First-principles data

Crystal & Space group & System & Functional & Result \\
\hline
Hf2MnIr & P4/mmm & Co substituting for Ir, 1 in 8 & r²SCAN & substitution energy 1.21 eV \\
MgZnGa$_{4}$O$_{8}$ & R3m & Ga-site Cd (4-fold site), 1 in 16 & r²SCAN & lattice constant a 5.904 Å; lattice constant c 14.47 Å; mean distance from the doped site to its 4 nearest neighbours 2.145 Å; change in volume per atom 1.808 % \\